First-principles data

formula	symmetry	case	theory	result
rock-salt GeC	Fm-3m	-	GFN1-xTB (tight binding)	density of states within about 0.4 eV of the Fermi level 0.378 states/eV per atom; shear modulus (Hill average) 112.6 GPa; Young's modulus (Hill average) 277.1 GPa; elastic constant C11 315.2 GPa; elastic constant C12 98.89 GPa; elastic constant C44 115.7 GPa
NiAlCu12Ti2	Fmm2, orthorhombic	-	SCAN	density of states within about 0.4 eV of the Fermi level 0.552 states/eV per atom
YAu4In	F-43m	-	SCAN	density of states within about 0.4 eV of the Fermi level 0.215 states/eV per atom
Al3Mo3Si2Ge	C2, monoclinic	-	LAK	density of states within about 0.4 eV of the Fermi level 0.421 states/eV per atom
CoAl2	P-3m1	Ga substituting for Al, 25% Ga	r2SCAN+rVV10	density of states within about 0.4 eV of the Fermi level 0.482 states/eV per atom; spin polarisation near the Fermi level -26.45 %; net spin moment of the cell 1.768 μB; largest spin moment on one atom 1.102 μB
TiVO4	Cmmm, orthorhombic	-	DFT (PBEsol)	density of states within about 0.4 eV of the Fermi level 0.436 states/eV per atom; spin polarisation near the Fermi level 90.10 %; largest spin moment on one atom 0.923 μB
Si3C	P-4m2, tetragonal	P incorporated on the Si sublattice (P_Si) (next to 2 C), 4.17% P-doped	DFT (PBEsol)	density of states within about 0.4 eV of the Fermi level 0.128 states/eV per atom
RhCu2Ni	Pmm2	-	DFT (PBEsol)	density of states within about 0.4 eV of the Fermi level 1.094 states/eV per atom
BiAl4W4Sb3	Imm2, orthorhombic	-	DFT (PBE)	density of states within about 0.4 eV of the Fermi level 0.228 states/eV per atom; energy of mixing from WAlBi and WAlSb in the I4mm structure 7.068 meV/atom
ZrNbO4	P-4m2, tetragonal	F incorporated on the O sublattice (F_O) (next to 2 Zr), 1 out of 16	DFT (PBE)	density of states within about 0.4 eV of the Fermi level 0.473 states/eV per atom
Al2Rh	P4/mmm, tetragonal	neutral vacancy on the Al sublattice (V_Al), supercell of 24 atoms	r2SCAN meta-GGA	density of states within about 0.4 eV of the Fermi level 0.321 states/eV per atom
GaNi2Al	Fm-3m	neutral Al-on-Ni antisite, 32-atom cell	DFT (PBE)	density of states within about 0.4 eV of the Fermi level 0.393 states/eV per atom
ordered Sn0.125Ge0.625Si0.25	R3m, rhombohedral	-	TPSS	density of states within about 0.4 eV of the Fermi level 0.075 states/eV per atom
PtSnV2S4Se4	-	sheet	DFT (PBE)	density of states within about 0.4 eV of the Fermi level 0.523 states/eV per atom; spin polarisation near the Fermi level 70.71 %; largest spin moment on one atom 1.122 μB
MoGeSi	I4mm, tetragonal	W incorporated on the Mo sublattice (W_Mo), 1 out of 9	DFT (PBEsol)	density of states within about 0.4 eV of the Fermi level 0.181 states/eV per atom
HfTiN2	Pmmm	S substituting for N (next to 2 Hf and 4 Ti), under +0.5% of biaxial strain in the (100) plane ({110} on the underlying cubic axes), 1 in 16	DFT (PBE)	density of states within about 0.4 eV of the Fermi level 0.370 states/eV per atom